First-principles data

Crystal  Space group  Case  Theory  Result
tetragonal NbRuMo2  P4/mmm  -  PBEsol  density of states within about 0.2 eV of the Fermi level 1.032 states/eV per atom; mean Fermi velocity 3.831 10⁵ m/s; shear modulus (Hill average) 94.15 GPa; Young's modulus (Hill average) 252.4 GPa; elastic constant C11 383.7 GPa; elastic constant C12 195.9 GPa
orthorhombic HfZrCN  Pmm2  -  PBEsol  density of states within about 0.2 eV of the Fermi level 0.406 states/eV per atom; shear modulus (Hill average) 150.2 GPa; Young's modulus (Hill average) 376.2 GPa; Poisson's ratio (Hill average) 0.253; longitudinal speed of sound in a polycrystal 6.668 km/s; transverse speed of sound in a polycrystal 3.836 km/s
orthorhombic Ta2NbRuN4  Pmm2  -  r2SCAN+SOC  density of states within about 0.2 eV of the Fermi level 0.409 states/eV per atom
MoSi2-type Au2Al  I4/mmm  +1% biaxial strain in the (001) plane  HSE06  density of states within about 0.2 eV of the Fermi level 0.216 states/eV per atom; mean Fermi velocity 12.87 10⁵ m/s; energy relative to the unstrained cell 1.824 meV/atom; mean in-plane stress, positive in tension 1.641 GPa
rocksalt NbC  -  +1.8% shear strain between [110] and [001]  BLYP  density of states within about 0.2 eV of the Fermi level 0.398 states/eV per atom; mean Fermi velocity 7.500 10⁵ m/s; energy relative to the unstrained cell 1.868 meV/atom; shear stress 2.912 GPa
rhombohedral BaCaCuAl  R3m  on the lattice of BaCaCuGa  r2SCAN+rVV10  density of states within about 0.2 eV of the Fermi level 0.817 states/eV per atom; mean Fermi velocity 3.290 10⁵ m/s
PdAl2  Fm-3m  +2.4% biaxial strain in the (001) plane  r²SCAN  density of states within about 0.2 eV of the Fermi level 0.372 states/eV per atom; mean Fermi velocity 10.88 10⁵ m/s; energy relative to the unstrained cell 9.367 meV/atom; mean in-plane stress, positive in tension 3.463 GPa
tetragonal NbMoN  P4/nmm  -2% biaxial strain in the (001) plane  vdW-DF3-opt2  density of states within about 0.2 eV of the Fermi level 0.278 states/eV per atom; energy relative to the unstrained cell 21.80 meV/atom; mean in-plane stress, positive in tension -14.23 GPa
orthorhombic ordered NiGe0.5Si0.5  Pmc2_1  -  PBEsol  density of states within about 0.2 eV of the Fermi level 0.258 states/eV per atom
hexagonal CoPd5  P-62m  +1.5% biaxial strain in the (10-10) plane  PBEsol  density of states within about 0.2 eV of the Fermi level 1.393 states/eV per atom; spin polarisation near the Fermi level -70.11 %; largest spin moment on one atom 2.232 μB; energy relative to the unstrained cell 5.924 meV/atom; mean in-plane stress, positive in tension 4.524 GPa
orthorhombic TaNbAsN  Pmm2  -  LDA  density of states within about 0.2 eV of the Fermi level 0.135 states/eV per atom
1T-PdSe2  P-3m1  +2% uniaxial strain along [0001]  HSE06  density of states within about 0.2 eV of the Fermi level 0.282 states/eV per atom; mean Fermi velocity 4.886 10⁵ m/s; energy relative to the unstrained cell 0.091 meV/atom; uniaxial stress, positive in tension 0.187 GPa